DFT results

ωB97M(2)//PBE0-D3(BJ) gives the gas-phase reaction SiMe3(vinyl) → SiHMe3 + C2H2 (remark: not checked against measurements) a ΔH‡_298K for a single step of 372.0 kJ/mol.

CCSD(T)//PBE0-D3(BJ) gives the gas-phase reaction Pb(OiPr)2 → PbH(OiPr) + Me2CO (remark: not checked against measurements; the saddle lies below the separated products) a ΔH‡_298K for a single step of 101.1 kJ/mol.

ωB97M-V//PBE0-D3(BJ) gives the gas-phase reaction Al(N(CH3)2)2(Me-amd) → Al(CH3NC(CH2)NCH3)(N(CH3)2) + HN(CH3)2 (Me-amd: N,N'-dimethylacetamidinate) (remark: this method missed its lab check on main-group barriers; the saddle lies below the separated products) an activation enthalpy ΔH‡ at 298 K, one step of 171.3 kJ/mol.

r²SCAN-D4//PBE0-D3(BJ) gives the gas-phase reaction SiH3(NsBu2) + H2O → SiH2(NsBu2)(OH) + H2 (remark: not checked against measurements; the barrier from the reactants' complex may be much higher) an enthalpy of activation at 298 K (one step, relative to separated reactants) of 116.5 kJ/mol.

ωB97M(2)//PBE0-D3(BJ) predicts that the gas-phase reaction P(NEt2)3 → P(NHEt)(NEt2)2 + C2H4 (remark: not checked against measurements) has a ΔH‡_298K for a single step of 284.9 kJ/mol.

ωB97M-V//ωB97X-D3(BJ) gives the gas-phase reaction between GeH4 and CH3 yielding GeH3 and CH4 by abstraction (remark: this method missed its lab check on activation energies) a doublet TS enthalpy relative to isolated reactants (T = 298 K) of 20.2 kJ/mol.

ωB97M-V//PBE0-D3(BJ) gives the gas-phase reaction InH2Et → InH + C2H6 (remark: not checked against measurements) a ΔH‡_298K for a single step of 243.9 kJ/mol, a ΔG‡ (298 K, 1 bar), one step of 243 kJ/mol, a ΔG‡ (500 K, 1 bar), one step of 242 kJ/mol and a ΔG‡ (700 K, 1 bar), one step of 243 kJ/mol.

ωB97M(2)//PBE0-D3(BJ) gives the gas-phase reaction Hf(MeCp)(OiPr)3 → Hf(MeCp)(OH)(OiPr)2 + propene (remark: not checked against measurements) a ΔH‡_298K for a single step of 260.6 kJ/mol.

ωB97M-V//PBE0-D3(BJ) gives the gas-phase reaction SiH2Me2 + HF → SiHMe2F + H2 (remark: not checked against measurements; the barrier from the reactants' complex may be much higher) an enthalpy of activation at 298 K (one step, relative to separated reactants) of 112.2 kJ/mol, a ΔG^‡ at 298 K, 1 bar for one step, referenced to isolated reactants of 152 kJ/mol, a ΔG^‡ at 500 K, 1 bar for one step, referenced to isolated reactants of 179 kJ/mol and a ΔG^‡ at 700 K, 1 bar for one step, referenced to isolated reactants of 207 kJ/mol.

RPBE//PBE0-D3(BJ) predicts that the gas-phase reaction cyclo[CH2CH2CH2CH2CHCH] → chd + H2 (chd: 1,3-cyclohexadiene) (remark: the same calculation in ωB97M-V missed its lab check on main-group barriers) has an activation enthalpy ΔH‡ at 298 K, one step of 224.1 kJ/mol.

ωB97M(2)//PBE0-D3(BJ) gives the gas-phase reaction AsH2(tBu) + NH3 → AsH2(NH2) + isobutane (remark: not checked against measurements; the barrier from the reactants' complex may be much higher) an enthalpy of activation at 298 K (one step, relative to separated reactants) of 273.1 kJ/mol.

ωB97M-V//PBE0-D3(BJ) predicts that the gas-phase reaction MoO2Br2 + H2 → MoO2HBr + HBr (remark: not checked against measurements) has an enthalpy of activation at 298 K (one step, relative to separated reactants) of 148.9 kJ/mol, a ΔG^‡ at 298 K, 1 bar for one step, referenced to isolated reactants of 181 kJ/mol, a ΔG^‡ at 500 K, 1 bar for one step, referenced to isolated reactants of 205 kJ/mol and a ΔG^‡ at 700 K, 1 bar for one step, referenced to isolated reactants of 229 kJ/mol.

PBE0-D3(BJ)//ωB97X-D3(BJ) gives the gas-phase reaction Hf(N(CH3)2)3Cp + Si(NH2)4 → Hf(NHSi(NH2)3)(N(CH3)2)2Cp + HN(CH3)2 (second reactant: a molecular model of an amino group; surface modeled: silicon nitride) (remark: not checked against measurements; another of the model's groups binds in the highest saddle, which may lie too low) a ΔH‡ (298 K, singlet path, vs. separated reactants) of -0.1 kJ/mol.

ωB97M(2)//ωB97M-V gives the gas-phase reaction AsH2(NEtMe) → AsH3 + MeN=CHMe (remark: not checked against measurements) a ΔH‡_298K for a single step of 268.9 kJ/mol.

ωB97M-V//PBE0-D3(BJ) gives the gas-phase reaction Nb(OEt)5 → Nb(OH)(OEt)4 + C2H4 (remark: not checked against measurements) a ΔH‡_298K for a single step of 258.0 kJ/mol, a ΔG‡ (298 K, 1 bar), one step of 255 kJ/mol, a ΔG‡ (500 K, 1 bar), one step of 252 kJ/mol and a ΔG‡ (700 K, 1 bar), one step of 250 kJ/mol.

CCSD(T)//PBE0-D3(BJ) predicts that the gas-phase reaction Y(OEt)3 → YH(OEt)2 + MeCHO (remark: not checked against measurements; the saddle lies below the separated products) has a ΔH‡_298K for a single step of 145.2 kJ/mol.

PBE0-D3(BJ)//ωB97X-D3(BJ) gives the gas-phase silylation Ru(C2H5)Cp(CO)2 + SiHCl3 → Ru(SiCl3)Cp(CO)2 + C2H6 (remark: not checked against measurements; part of the path wasn't followed, so the barrier may be higher) a ΔH‡ (298 K, singlet path, vs. separated reactants) of 136.9 kJ/mol.

CCSD(T)//ωB97X-D3(BJ) predicts that the gas-phase reaction CH3CH2SH + Si(NH2)4 → NH3 + Si(NH2)3(SCH2CH3) (second reactant: a molecular model of an amino group; surface modeled: silicon nitride) (remark: not checked against measurements; part of the path wasn't followed, so the barrier may be higher) has a ΔH‡ (298 K, singlet path, vs. separated reactants) of 82.5 kJ/mol.

ωB97M-V//PBE0-D3(BJ) predicts that the gas-phase reaction Co(MeCp)(C2H4)2 + NH3 → Co(NH2)(C2H4)2 + MeCpH (remark: not checked against measurements; spin-contaminated; the products need a change of spin; the barrier from the reactants' complex may be much higher) has an enthalpy of activation at 298 K (one step, relative to separated reactants) of 186.3 kJ/mol, a ΔG^‡ at 298 K, 1 bar for one step, referenced to isolated reactants of 223 kJ/mol, a ΔG^‡ at 500 K, 1 bar for one step, referenced to isolated reactants of 249 kJ/mol and a ΔG^‡ at 700 K, 1 bar for one step, referenced to isolated reactants of 274 kJ/mol.

ωB97M(2)//PBE0-D3(BJ) predicts that the gas-phase reaction Si(OMe)3(OiPr) → SiH(OMe)3 + Me2CO (remark: not checked against measurements) has a ΔH‡_298K for a single step of 292.4 kJ/mol.

PBE0-D3(BJ) gives the gas-phase reaction B(NEt2)3 + HF → BF(NEt2)2 + HNEt2 (remark: not checked against measurements; the barrier from the reactants' complex may be much higher) an enthalpy of activation at 298 K (one step, relative to separated reactants) of 40.4 kJ/mol and an entropy of activation at 298 K and 1 bar (elementary step, from separated reactants) of -141 J/(mol K).

ωB97M-V//ωB97X-D3(BJ) predicts that the gas-phase reaction CH3CH2OH + SiH(NH2)3 → H2 + Si(NH2)3(OCH2CH3) (second reactant: a molecular model of a hydride on nitride; surface modeled: silicon nitride) (remark: not checked against measurements) has a ΔH‡ (298 K, singlet path, vs. separated reactants) of 99.2 kJ/mol.

r²SCAN+rVV10//PBE0-D3(BJ) predicts that the gas-phase reaction SiH2F2 → SiHF + HF (remark: the same calculation in ωB97M-V missed its lab check on main-group barriers; the saddle lies below the separated products) has an activation enthalpy ΔH‡ at 298 K, one step of 361.9 kJ/mol.

ωB97M-V//PBE0-D3(BJ) predicts that the gas-phase reaction RuF3 + H2 → RuHF2 + HF (remark: not checked against measurements; oxidative addition wasn't searched) has an enthalpy of activation at 298 K (one step, relative to separated reactants) of 43.4 kJ/mol, a ΔG^‡ at 298 K, 1 bar for one step, referenced to isolated reactants of 78 kJ/mol, a ΔG^‡ at 500 K, 1 bar for one step, referenced to isolated reactants of 103 kJ/mol and a ΔG^‡ at 700 K, 1 bar for one step, referenced to isolated reactants of 128 kJ/mol.

ωB97M(2)//PBE0-D3(BJ) gives the gas-phase reaction SiH(NMe2)3 + NH3 → SiH(NH2)(NMe2)2 + HNMe2 (remark: not checked against measurements; the barrier from the reactants' complex may be much higher) an enthalpy of activation at 298 K (one step, relative to separated reactants) of 110.4 kJ/mol.

ωB97M-V//ωB97X-D3(BJ) predicts that the gas-phase reaction RuO4 + Si(OH)2(OSiH3)2 → RuO3(OSi(OH)(OSiH3)2)(OH) (second reactant: a molecular model of a geminal silanol; surface modeled: silica) (remark: not checked against measurements) has a ΔH‡ (298 K, singlet path, vs. separated reactants) of 118.4 kJ/mol.

ωB97M-V//PBE0-D3(BJ) gives the gas-phase reaction Hf(NEtMe)(OMe)3 → HfH(OMe)3 + MeN=CHMe (remark: not checked against measurements; the saddle lies below the separated products) a ΔH‡_298K for a single step of 162.0 kJ/mol, a ΔG‡ (298 K, 1 bar), one step of 169 kJ/mol, a ΔG‡ (500 K, 1 bar), one step of 172 kJ/mol and a ΔG‡ (700 K, 1 bar), one step of 174 kJ/mol.

PW6B95-D3(BJ)//ωB97X-D3(BJ) predicts that the gas-phase reaction HfCl4 + cyclo[OSiH2OSiH2OSiH2OSiH2] → Hf(OSiH2OSiH2OSiH2OSiH2Cl)Cl3 (second reactant: a molecular model of a siloxane ring of four Si; surface modeled: silica) (remark: not checked against measurements; another of the model's groups binds in the highest saddle, which may lie too low) has a ΔH‡ (298 K, singlet path, vs. separated reactants) of 12.0 kJ/mol.

ωB97M-V//PBE0-D3(BJ) predicts that the gas-phase reaction SbH2(OMe) → SbH3 + HCHO (remark: not checked against measurements) has a ΔH‡_298K for a single step of 239.7 kJ/mol, a ΔG‡ (298 K, 1 bar), one step of 241 kJ/mol, a ΔG‡ (500 K, 1 bar), one step of 241 kJ/mol and a ΔG‡ (700 K, 1 bar), one step of 242 kJ/mol.

CCSD(T)//PBE0-D3(BJ) predicts that the gas-phase reaction PdCp(allyl) + HF → PdCpF + propene (remark: not checked against measurements; the saddle lies below the separated products; the products need a change of spin; the barrier from the reactants' complex may be much higher) has an enthalpy of activation at 298 K (one step, relative to separated reactants) of 104.3 kJ/mol.

ωB97M-V//PBE0-D3(BJ) predicts that the gas-phase reaction cyclo[C(CH(CH3)2)CH2CH2CH(CH3)CH2CH] → cyclo[C(CH(CH3)2)CHCH2CH(CH3)CHCH] + H2 (remark: this method missed its lab check on main-group barriers) has an activation enthalpy ΔH‡ at 298 K, one step of 263.9 kJ/mol.

r²SCAN-D4//PBE0-D3(BJ) predicts that the gas-phase reaction Co(EtCp)2 + H2 → Co(EtCp)H + EtCpH (remark: not checked against measurements; the saddle lies below the separated products; a ground state's spin is unsure; the products need a change of spin; oxidative addition wasn't searched) has an enthalpy of activation at 298 K (one step, relative to separated reactants) of 131.6 kJ/mol.